Calculated properties

| Crystal | Space group | Case | Functional | Remark | Result |
|---|---|---|---|---|---|
| cubic Cs₂NaZnF₆ | Fm3̄m | +1% biaxial strain in the (111) plane | GGA-PBEsol | doubtful: the average over energy may be far from the value at the Fermi level itself, and can even change the other way | density of states within about 0.2 eV of the Fermi energy 0.958 states/eV per atom |
| trigonal WV₂Se₄Te₂ | P3m1 | spins ferromagnetic | LDA | - | density of states within about 0.2 eV of the Fermi energy 0.532 states/eV per atom; spin polarisation near the Fermi level -27.49 %; largest atomic spin magnetic moment 0.725 μ_B |
| CsTmS2 | P63/mmc | - | PBEsol+D3(BJ)+U | - | density of states within about 0.2 eV of the Fermi energy 1.413 states/eV per atom; spin polarisation near the Fermi level -68.22 %; largest atomic spin magnetic moment 1.619 μ_B |
| anti-CdI2-type Ti2O | P-3m1 | +2.25% shear strain between [0001] and [1-100] | r²SCAN | - | density of states within about 0.2 eV of the Fermi energy 0.325 states/eV per atom; mean Fermi speed 4.221 10⁵ m/s; strain-induced change in total energy 2.222 meV per atom; shear stress σs 2.608 GPa |
| cubic MoNi₇ | Fm3̄m | - | r²SCAN | - | density of states within about 0.2 eV of the Fermi energy 1.034 states/eV per atom; spin polarisation near the Fermi level -33.27 %; largest atomic spin magnetic moment 0.909 μ_B |
| monoclinic Fe₂PtCu₂Ni₂ | C2/m | - | TM | - | density of states within about 0.2 eV of the Fermi energy 0.791 states/eV per atom; spin polarisation near the Fermi level -58.43 %; largest atomic spin magnetic moment 2.860 μ_B |
| tetragonal ordered PtGe₀.₅Si₀.₅ | P4/nmm | - | LDA | - | density of states within about 0.2 eV of the Fermi energy 0.177 states/eV per atom |
| hexagonal CdSiN₂ | P6̄m2 | on the lattice of ZnSiN2 | LDA | - | density of states within about 0.2 eV of the Fermi energy 0.341 states/eV per atom; mean Fermi speed 5.826 10⁵ m/s |
| tetragonal La₃SnC₂ | I4/mmm | - | HSE12 | - | density of states within about 0.2 eV of the Fermi energy 0.185 states/eV per atom |
| orthorhombic BaCuZn₂ | Cmcm | +3% biaxial strain in the (100) plane, other dimensions held | GGA-PBEsol | doubtful: the average over energy may be far from the value at the Fermi level itself, and can even change the other way | density of states within about 0.2 eV of the Fermi energy 0.485 states/eV per atom |
| tetragonal ScIrPdB₂ | I4̄m2 | - | r²SCAN | - | density of states within about 0.2 eV of the Fermi energy 0.295 states/eV per atom; VRH shear modulus G 128.7 GPa; aggregate Young's modulus Y (VRH) 325.1 GPa; elastic stiffness c11 368.1 GPa; elastic stiffness c12 201.9 GPa; elastic stiffness c13 137.5 GPa |
| tetragonal Hf₂FeCd | P4/mmm | on the lattice of Hf2FeIn | GGA-PBEsol | - | density of states within about 0.2 eV of the Fermi energy 1.012 states/eV per atom; mean Fermi speed 2.915 10⁵ m/s |
| trigonal NbTaInC | P3̄m1 | - | mBEEF | - | density of states within about 0.2 eV of the Fermi energy 0.400 states/eV per atom |
| HfV2In | P4/mmm | - | SCAN | not the ground state; doubtful | density of states within about 0.2 eV of the Fermi energy 1.290 states/eV per atom; mean Fermi speed 2.211 10⁵ m/s |
| MoReSe₄ | - | 2D form, -0.5% uniaxial strain along a shortest lattice vector | r2SCAN+SOC | - | density of states within about 0.2 eV of the Fermi energy 0.496 states/eV per atom |
| PbHg4SSe4 | R3m | - | r²SCAN | - | density of states within about 0.2 eV of the Fermi energy 0.308 states/eV per atom |